First-principles data

| compound | system | theory | remark | BE(Ru 3d5/2) relative to the Fermi edge with single-line experimental calibration [eV] | XPS chemical shift of Ru 3d5/2 from the substrate component [eV] | initial-state Ru 3d5/2 chemical shift referenced to the substrate signal [eV] | ΔBE_final(Ru 3d5/2) vs. substrate peak [eV] |
|---|---|---|---|---|---|---|---|
| uncovered (0001) face of ruthenium | surface Ru atom (bonded to 9 Ru, and to N and C of the adsorbate; 0.1 Å below the adsorbate-free surface's top heavy atom; one of 2 alike) beside intact adsorbed 1,3-dimethylimidazol-2-ylidene, θ = 0.99 nm⁻² | r2SCAN ΔSCF on r2SCAN+rVV10 geometries | its lab check passed, but had no case like this | 279.94 | -0.06 | -0.07 | 0.01 |